gaseous Ru(O)H, name: hydridooxoruthenium by r²SCAN-D4//ωB97X-D3(BJ) (remark: not checked against measurements; a ground state's spin is unsure) -> adiabatic ionization potential 9.26 eV, adiabatic EA 1.32 eV, vertical photodetachment energy of the anion 1.34 eV